fluorinated monoclinic HfO2(001), with 7.6 bridging F per nm², then modified (added HF: 0.9 per nm²), recoil ejection of OH from the surface, whole OH group kicked along the outward surface normal, 2 O–Hf bonds to the surface, group's O atom 0.96 Å below the topmost atom, 1.06 nm² cell, 0 K
functional: r²SCAN
remark: not checked against measurements
unrelaxed removal energy of neutral OH (all atoms fixed): 6.43 eV

initially bare W(110), then modified (added O: 4.7 per nm²), recoil ejection of WO from the surface, kick along the outward normal to the group WO as a whole with ligands that it shared with its neighbours, which has 10 W-W, 1 W-O and 2 O-W bonds to the surface and whose W lies 1.15 Å below the highest atom, 0.85 nm² cell at 0 K
functional: r2SCAN+rVV10 on r2SCAN geometries
remark: the same calculation in r2SCAN missed its lab check on differences between elements' cohesive energies
unrelaxed removal energy of neutral WO (all atoms fixed): 13.87 eV

Mo(110), with half a layer of O in threefold hollows (2×1), then modified (added F: 3.6 per nm²), recoil ejection of F from the surface, fluorine at the very top of the slab, attached through 3 F–Mo bonds, recoiling perpendicularly outward, 0 K, 1.12 nm² cell
functional: r²SCAN
remark: this method missed its lab check on differences between elements' cohesive energies
energy to remove a neutral F atom to infinity without relaxation: 4.95 eV

adsorbate-free Au(100), recoil ejection of Au from the surface, outward normal kick, outermost Au site with 8 Au-Au bonds to the surface, 1.35 nm² surface cell at 0 K
functional: RPBE on r2SCAN geometries
remark: the same calculation in r2SCAN missed its lab check on differences between elements' cohesive energies
energy to remove a neutral Au atom to infinity without relaxation: 2.74 eV

monolayer hexagonal BN (h-BN), freestanding, recoil ejection of B from the surface, 50° off-normal (outward) kick at a random open azimuth on the outermost B atom, 3-fold B-N bonded to the surface, 4.06 nm² surface cell at 0 K
functional: HSE06 on r2SCAN geometries
remark: not checked against measurements
energy to remove a neutral B atom to infinity without relaxation: 17.37 eV

clean β-Si3N4 (0001) surface after reconstruction, recoil ejection of Si from the surface, recoil of an Si lying 0.66 Å below the topmost atom (3 Si-N bonds to the surface) at 50° to the outward normal, random open azimuth, 1.50 nm² supercell at 0 K
functional: RPBE on r2SCAN geometries
remark: not checked against measurements
energy to remove a neutral Si atom to infinity without relaxation: 12.21 eV

p(2×2)-reconstructed Si(100) slab (initially adsorbate-free, tilted dimers) with Br added at a surface density of 6.8 nm⁻², recoil ejection of SiBr from the surface, recoil group: whole SiBr, direction: outward normal, Si-Si bonds to surface: 3, depth of group's Si below highest atom: 2.10 Å, cell: 1.18 nm², temperature: 0 K
functional: PBEsol on r2SCAN geometries
remark: the same calculation in r2SCAN missed its lab check on differences between elements' cohesive energies
unrelaxed removal energy of neutral SiBr (all atoms fixed): 6.11 eV

initially adsorbate-free TiN(100) slab with H added at an areal density of 5.6 nm⁻², recoil ejection of TiH from the surface, TiH kicked as a whole normal to and out of the surface, 4 Ti-N and 1 Ti-H bonds to the surface, Ti lying 2.19 Å below the top atom, 0.71 nm² lateral cell, 0 K
functional: RPBE on r2SCAN geometries
remark: not checked against measurements
unrelaxed removal energy of neutral TiH (all atoms fixed): 7.16 eV

rearranged form of amorphous Al2O3 with F, recoil ejection of Al from the surface, kick along the outward normal to the Al atom, which has 3 Al-O and 1 Al-F bonds to the surface and lies 2.74 Å below the highest atom, 1.11 nm² cell at 0 K
functional: PBEsol on r2SCAN geometries
remark: not checked against measurements; a learned potential made the glass
energy to remove a neutral Al atom to infinity without relaxation: 17.05 eV

monolayer of MoS2, then modified (S replaced by O: 2.9 per nm²), recoil ejection of MoO2 from the surface, kick along the outward normal to the group MoO2 as a whole with ligands that it shared with its neighbours, which has 4 Mo-S and 4 O-Mo bonds to the surface and whose Mo lies 1.66 Å below the highest atom, 1.40 nm² cell at 0 K
functional: HSE06 on r2SCAN geometries
remark: not checked against measurements
unrelaxed removal energy of neutral MoO2 (all atoms fixed): 16.86 eV

rearranged form of amorphous SiO2 with free OH, then modified (added HF: 5.5 per nm²), recoil ejection of SiF2(OH) from the surface, kick along the outward normal to the group SiF2(OH) as a whole, which has 1 Si-O bond to the surface and whose Si lies 1.40 Å below the highest atom, 1.45 nm² cell at 0 K
functional: r²SCAN
remark: not checked against measurements; a learned potential made the glass
unrelaxed removal energy of neutral SiF2(OH) (all atoms fixed): 7.50 eV

initially clean Al(100) with 3.1 F atoms added per nm², recoil ejection of AlF from the surface, kick along the outward normal to the group AlF as a whole with ligands that it shared with its neighbours, which has 7 Al-Al and 1 F-Al bonds to the surface and whose Al lies 3.82 Å below the highest atom, 1.27 nm² cell at 0 K
functional: PBEsol on r2SCAN geometries
remark: the same calculation in r2SCAN missed its lab check on differences between elements' cohesive energies
unrelaxed removal energy of neutral AlF (all atoms fixed): 4.79 eV

initially clean Cu(111) with 18.2 H atoms added per nm², recoil ejection of CuH from the surface, collective kick of the CuH unit (shared ligands in) along the surface normal, outward, 9 Cu–Cu, 2 Cu–H and 2 H–Cu bonds to the surface, Cu at −0.85 Å relative to the highest atom, 0.66 nm² cell, 0 K
functional: r2SCAN+rVV10 on r2SCAN geometries
remark: the same calculation in r2SCAN missed its lab check on differences between elements' cohesive energies
unrelaxed removal energy of neutral CuH (all atoms fixed): 5.16 eV

initially bare Ge(100), with buckled dimers (p(2×2)), then modified (added F: 15.6 per nm²), recoil ejection of F from the surface, kick along the outward normal to the F atom, which has 1 F-Ge bond to the surface and is outermost, 1.28 nm² cell at 0 K
functional: r²SCAN
remark: this method missed its lab check on differences between elements' cohesive energies
energy to remove a neutral F atom to infinity without relaxation: 5.03 eV

2×1 reconstructed Si0.5Ge0.5(100) surface, each dimer atom bearing one H, with O added at a density of 6.5 per square nanometre, recoil ejection of SiHO2 from the surface, kick along the outward normal to the group SiHO2 as a whole with ligands that it shared with its neighbours, which has 1 Si-O, 1 O-Ge and 1 O-Si bonds to the surface and whose Si lies 1.21 Å below the highest atom, 1.22 nm² cell at 0 K
functional: r2SCAN+rVV10 on r2SCAN geometries
remark: not checked against measurements
unrelaxed removal energy of neutral SiHO2 (all atoms fixed): 12.42 eV

GaN(10-10) with one OH on each top Ga and one H on each top N, recoil ejection of OH from the surface, COM kick to OH along the outward normal, 1 O-Ga bond to slab, group's O at depth 0.48 Å from topmost atom, A_cell = 0.99 nm², T = 0 K
functional: HSE06 on r2SCAN geometries
remark: not checked against measurements
unrelaxed removal energy of neutral OH (all atoms fixed): 4.89 eV